First-principles data

LAK gives a neutral Mo interstitial in NbMoSe3Te [P3m1] (24-atom cell) (remark: doubtful: the average over energy may be far from the value at the Fermi level itself, and can even change the other way) an electronic density of states near the Fermi level (within about 0.4 eV) of 0.437 states/eV per atom.

GGA-PBE gives a substitutional Au impurity in hcp Pt (1 in every 36 substituted) (remark: doubtful) an electronic density of states near the Fermi level (within about 0.4 eV) of 1.575 states/eV per atom.

GGA-PBE predicts that the (11$\bar{2}$0) surface of NiFe intermetallic [R$\bar{3}$m] (d$_{slab}$ = 4.9 Å) has an electron work function of 3.81 eV.

r²SCAN gives a neutral Ni antisite on the As site in strontium nickel arsenide SrNi$_{2}$As$_{2}$ [I4/mmm] (+3% biaxial strain in the (001) plane of the ordered structure, 25-atom supercell) an electronic density of states near the Fermi level (within about 0.4 eV) of 0.628 states/eV per atom.

GGA-PBE gives a Cu-for-Zn substitution in magnesium zinc oxide Mg$_{2}$ZnO$_{3}$ [P$\bar{3}$m1] (1 in every 4 substituted) a calculated largest E$_{g}$ near the Fermi energy of 1.899 eV and a calculated energy gap between occupied and unoccupied states of 0.000 eV.

In the lab, AlN (P63mc) shows an ionisation energy of 9.5 eV (air-exposed epitaxial film, unchanged after sputter and anneal, synchrotron ARUPS). HSE gives zinc-blende AlN(110) (d$_{slab}$ = 4.6 Å) a VBM depth below vacuum of 5.83 eV.

GGA-PBE predicts that an As-for-Si substitution (10-fold site) in cobalt nickel silicide CoNiSi$_{4}$ [R$\bar{3}$m] (6.25% As-doped) has an electronic density of states near the Fermi level (within about 0.4 eV) of 0.197 states/eV per atom.

GGA-PBE gives Cu4MnCdSn2S8 [Amm2] a calculated bandgap of 0.00 eV.